Calculated properties

Formula	Space group	System	Theory	Result
Ti₂FePt	P4/mmm, tetragonal	-	PBEsol+DMFT	largest long-lived d-shell local moment in the paramagnetic state 0.191 μ_B; max. d-shell μ_inst 1.692 μ_B; quasiparticle mass enhancement 1.218
MnFe₂Si	Fm3̄m, cubic	+1.5% biaxial strain parallel to (001)	PBEsol+DMFT	largest long-lived d-shell local moment in the paramagnetic state 2.676 μ_B; max. d-shell μ_inst 3.020 μ_B